Calculated properties

compound	symmetry	system	functional	remark	result
trigonal KAgRuCl₆	P312	neutral interstitial Ag (Agᵢ), 27-atom cell, μi = μi(pure element)	MACE-MPA-0 (machine-learned potential)	-	formation energy -0.5 eV
ZrNiGe	Pnma	(001) surface, 3.6 Å film	r2SCAN meta-GGA	-	mean distance to the nearest neighbour 2.451 Å; distance between the film's outermost nuclei 2.201 Å; shortest distance between two atoms 2.289 Å
CoAl2TeO8	Cmmm	(100) surface, 9.2 Å film	HSE12s	-	magnetic moment 0.1 μB per atom
Sn3Ge2Si	Pmm2	P substituting for Si (site 1 of 2), 1 in 4	DFT (PBEsol)	-	substitution energy 0.1 eV
tetragonal BaLaO	P4/nmm	Gd incorporated on the La sublattice (GdLa), on 1 of 8 sublattice sites	HISS	doubtful: the cell isn't fully relaxed	density of states within about 0.4 eV of the Fermi level 0.645 states/eV per atom; spin polarisation near the Fermi level 7.72 %; net spin moment of the cell 7.386 μB; largest spin moment on one atom 6.970 μB
trigonal Cu₄In₃AlO₈	P3̄m1	-	rev-vdW-DF2	-	computed widest gap near the Fermi level 0.536 eV; computed gap between filled and empty levels 0.536 eV
α-chromium	-	neutral interstitial Cr (Crᵢ), 32-atom cell, μi = μi(pure element)	r2SCAN-L	doubtful: it includes the strain energy of another functional's geometry	formation energy 5.9 eV
Ca2PtPd3Al4	P-4m2	-	DFT-LDA	-	density of states within about 0.4 eV of the Fermi level 0.494 states/eV per atom
(110)-oriented tetragonal NbVRu₂ surface	P4/mmm	8.2-Å-thick slab	r2SCAN meta-GGA	-	surface energy 2.8 J/m²
hexagonal Y₅Ge₃C	P6₃/mcm	-	r2SCAN meta-GGA	-	lattice constant a 8.479 Å; lattice constant c 6.522 Å
Ge2O3	-	neutral Ge vacancy (3-fold site) in a sheet, 30-atom cell	optB88-vdW	doubtful	ionization energy 6.4 eV
monoclinic CdHg₄ZnS₆	Cm	-	PET-OMat-S (machine-learned potential)	without LO-TO splitting	highest zone-center phonon 281 cm⁻¹